rhombohedral cesium indium oxide CsInO2 in R-3m by TASK (remark: doubtful) -> harmonic average of the effective mass of holes over crystal directions 1.139 m0
orthorhombic cesium copper cadmium telluride CsCuCdTe2 in Cmme by TPSS -> harmonic average of the effective mass of holes over crystal directions 0.765 m0
monoclinic Sc4Se3STe2 in C2 by r2SCAN meta-GGA -> harmonic average of the effective mass of holes over crystal directions 0.268 m0
monoclinic cesium silver cadmium oxide CsAgCdO2 in C2/m by r2SCAN meta-GGA (remark: doubtful) -> harmonic average of the effective mass of holes over crystal directions 1.556 m0
cubic Pb2CdTeO6 in Fm-3m by mBEEF (remark: doubtful) -> harmonic average of the effective mass of holes over crystal directions 1.840 m0
monoclinic Cd2Zn2SeTe3 in Cm by r2SCAN+D4 -> harmonic average of the effective mass of holes over crystal directions 0.228 m0
tetragonal cesium rubidium telluride CsRbTe in P42/mmc by DFT (PBEsol) -> harmonic average of the effective mass of holes over crystal directions 1.739 m0, shear modulus (VRH average) 4.68 GPa, Young's modulus (Voigt–Reuss–Hill average) 12.42 GPa, ΔE (vs. P4/nmm phase) 7.38 meV/atom, νH 0.327
monoclinic Rb4AuICl2 in P2/m by WC -> harmonic average of the effective mass of holes over crystal directions 1.943 m0